a-InGaZnO4 (cooling rate 3 K/ps), Ga atom (bonded to 4 O; to 5 O without the defect; 3.78 Å from the defect) at interstitial H (charge -1; as a hydroxyl; nearest metals Ga at 2.4 Å, Zn at 2.5 Å, Ga at 2.5 Å, Zn at 2.7 Å and Zn at 2.8 Å) | DFT-r2SCAN (remark: such values missed their lab check; a learned potential made the glass; it may ionize in a larger cell; metals trap two of the electrons, and in HSE06 such forms are almost never as stable as charge +1; includes a lasting rearrangement of the glass) | gallium-71 quadrupolar coupling C_Q -13.6 MHz | η (EFG) 0.71